compound & symmetry & theory & enthalpy of formation [eV atom⁻¹] \\
\hline
Zn$_{2}$Tl$_{3}$KB$_{4}$O$_{10}$ & P-1 & r2SCAN meta-GGA & -1.97 \\
CuHf$_{2}$B$_{3}$ & P-3m1 & r2SCAN meta-GGA & -0.75 \\
ReCu$_{2}$Cl$_{6}$ & P321 & r²SCAN+rVV10 & -0.79 \\
Ga36AsN35 & Pm & r2SCAN meta-GGA & -0.61 \\